Calculated properties

Boltzmann equation in r2SCAN+U, with Mg's mass set to 40.1 run on MgMo2O4 (Fd-3m), temperature: 300, mass of: Mg, mass: 40.1 finished: mean phonon Γ/ω at 300 K (r2SCAN+U BTE, atomic mass of one species altered) = 0.80 %, relative coherence contribution to the lattice thermal conductivity at 300 K (BTE, r2SCAN+U, mass of one element modified) = 1.00 %, ratio of four-phonon to total scattering for heat-transporting modes at T = 300 K in an r2SCAN+U BTE calculation with the mass of one atomic species altered = 18.0 %, phonon MFP at 50% κ_L accumulation at 300 K from the r2SCAN+U BTE with the atomic mass of one element modified = 182.7 nm
Boltzmann equation in r2SCAN+U, with Te's mass set to 52 run on Cr2TeO6 (P42/mnm), temperature: 300, mass of: Te, mass: 52.0 finished: mean phonon Γ/ω at 300 K (r2SCAN+U BTE, atomic mass of one species altered) = 0.50 %, relative coherence contribution to the lattice thermal conductivity at 300 K (BTE, r2SCAN+U, mass of one element modified) = 1.00 %, ratio of four-phonon to total scattering for heat-transporting modes at T = 300 K in an r2SCAN+U BTE calculation with the mass of one atomic species altered = 4.0 %, phonon MFP at 50% κ_L accumulation at 300 K from the r2SCAN+U BTE with the atomic mass of one element modified = 89.9 nm
Boltzmann equation in r2SCAN+U, with Te's mass set to 61 run on tetragonal GaCrTeO6 (P42nm, no. 102), temperature: 300, mass of: Te, mass: 61.0 finished: mean phonon Γ/ω at 300 K (r2SCAN+U BTE, atomic mass of one species altered) = 0.75 %, relative coherence contribution to the lattice thermal conductivity at 300 K (BTE, r2SCAN+U, mass of one element modified) = 1.35 %, ratio of four-phonon to total scattering for heat-transporting modes at T = 300 K in an r2SCAN+U BTE calculation with the mass of one atomic species altered = 3.2 %, phonon MFP at 50% κ_L accumulation at 300 K from the r2SCAN+U BTE with the atomic mass of one element modified = 84.9 nm
Boltzmann equation in r2SCAN+U, with Mg's mass set to 137.3 run on orthorhombic MgFeCrO4 (Imma, no. 74), temperature: 300, mass of: Mg, mass: 137.3 finished: mean phonon Γ/ω at 300 K (r2SCAN+U BTE, atomic mass of one species altered) = 1.00 %, relative coherence contribution to the lattice thermal conductivity at 300 K (BTE, r2SCAN+U, mass of one element modified) = 1.45 %, ratio of four-phonon to total scattering for heat-transporting modes at T = 300 K in an r2SCAN+U BTE calculation with the mass of one atomic species altered = 2.6 %, phonon MFP at 50% κ_L accumulation at 300 K from the r2SCAN+U BTE with the atomic mass of one element modified = 156.9 nm
Boltzmann equation in r2SCAN+U, with Fe's mass set to 24.3 run on Mg2FeO4 (Cmmm), temperature: 300, mass of: Fe, mass: 24.3 finished: mean phonon Γ/ω at 300 K (r2SCAN+U BTE, atomic mass of one species altered) = 0.92 %, relative coherence contribution to the lattice thermal conductivity at 300 K (BTE, r2SCAN+U, mass of one element modified) = 1.31 %, ratio of four-phonon to total scattering for heat-transporting modes at T = 300 K in an r2SCAN+U BTE calculation with the mass of one atomic species altered = 4.1 %, phonon MFP at 50% κ_L accumulation at 300 K from the r2SCAN+U BTE with the atomic mass of one element modified = 22.0 nm
Boltzmann equation in r2SCAN+U, with Hg's mass set to 58.9 run on cubic HgFe2O4 (Fd-3m, no. 227), temperature: 300, mass of: Hg, mass: 58.9 finished: mean phonon Γ/ω at 300 K (r2SCAN+U BTE, atomic mass of one species altered) = 3.58 %, relative coherence contribution to the lattice thermal conductivity at 300 K (BTE, r2SCAN+U, mass of one element modified) = 11.23 %, ratio of four-phonon to total scattering for heat-transporting modes at T = 300 K in an r2SCAN+U BTE calculation with the mass of one atomic species altered = 12.5 %, phonon MFP at 50% κ_L accumulation at 300 K from the r2SCAN+U BTE with the atomic mass of one element modified = 32.2 nm
Boltzmann equation in r2SCAN+U, with P's mass set to 74.9 run on antipovite (Cu5O2(PO4)2), temperature: 300, mass of: P, mass: 74.9 finished: mean phonon Γ/ω at 300 K (r2SCAN+U BTE, atomic mass of one species altered) = 5.86 %, relative coherence contribution to the lattice thermal conductivity at 300 K (BTE, r2SCAN+U, mass of one element modified) = 32.01 %, ratio of four-phonon to total scattering for heat-transporting modes at T = 300 K in an r2SCAN+U BTE calculation with the mass of one atomic species altered = 26.4 %, phonon MFP at 50% κ_L accumulation at 300 K from the r2SCAN+U BTE with the atomic mass of one element modified = 2.7 nm
Boltzmann equation in r2SCAN+U, with V's mass set to 24.3 run on tetragonal Mg4VO5 (I4/m, no. 87), temperature: 300, mass of: V, mass: 24.3 finished: mean phonon Γ/ω at 300 K (r2SCAN+U BTE, atomic mass of one species altered) = 0.60 %, relative coherence contribution to the lattice thermal conductivity at 300 K (BTE, r2SCAN+U, mass of one element modified) = 1.97 %, ratio of four-phonon to total scattering for heat-transporting modes at T = 300 K in an r2SCAN+U BTE calculation with the mass of one atomic species altered = 8.1 %, phonon MFP at 50% κ_L accumulation at 300 K from the r2SCAN+U BTE with the atomic mass of one element modified = 56.9 nm
Boltzmann equation in r2SCAN+U, with Se's mass set to 32.1 run on NiSeO4 (Cmcm), temperature: 300, mass of: Se, mass: 32.1 finished: mean phonon Γ/ω at 300 K (r2SCAN+U BTE, atomic mass of one species altered) = 1.50 %, relative coherence contribution to the lattice thermal conductivity at 300 K (BTE, r2SCAN+U, mass of one element modified) = 2.00 %, ratio of four-phonon to total scattering for heat-transporting modes at T = 300 K in an r2SCAN+U BTE calculation with the mass of one atomic species altered = 5.0 %, phonon MFP at 50% κ_L accumulation at 300 K from the r2SCAN+U BTE with the atomic mass of one element modified = 35.3 nm